Compound	Case	Method	Remark	Result
an extra Li atom in amorphous Al2SiO5	charge +1, mean over cells' lowest sites	r2SCAN	this method missed its lab check; a learned potential made the glass	shortest Li–X distance (X = any atom) 1.95 angstrom
the asymmetric 35.4° grain boundary (1 -4 1)/(-11 -4 5) (Σ27) in CsCl-type IrAl	-	PBEsol + Landauer transport	the same calculation in r2SCAN missed its lab check on pure metals' clean boundaries; may not be converged	area-specific resistance 7.40 fΩ m²; R̄ 70.8 %; area-normalised Landauer conductance, G/A 0.09558 ×10¹⁵ S/m²
amorphous InGaZnO4 with 6.9 OH per nm²	S atom (bonded to H and C, and to Ga of the surface; donating an H bond to O) of intact adsorbed EtSH, coverage 0.86 per nm²	PBEsol ΔSCF on r2SCAN+rVV10 geometries	its lab check passed, but had no case like this; one small patch, and a learned potential made the glass; the surface is metastable, as it has a lower form	S 2p3/2 core-level binding energy (CLBE, from the surface's pre-adsorption vacuum level, aligned to one measured peak) 168.40 eV
α-cristobalite SiO2(101) with 4.9 Q³ silanols/nm²	C atom (bonded to 3 H and C; one of 3 alike) of intact adsorbed AlEt3, surface coverage 0.61 nm⁻²	HSE06 ΔSCF on r2SCAN+rVV10 geometries	not checked against measurements	ΔBE(C 1s) vs. C bonded to 3 H and C in AlEt3(g) -0.91 eV